Simulation summary

Formula & Space group & Theory & Result \\
\hline
hexagonal MoP & P6_3/mmc & vdW-DF-cx & density of states N(E) averaged over approximately EF ± 0.2 eV 0.979 states/eV per atom; ΔE relative to the WC-type structure 695.6 meV/atom \\
hexagonal S4TaZr & P-6m2 & LDA & density of states N(E) averaged over approximately EF ± 0.2 eV 0.459 states/eV per atom \\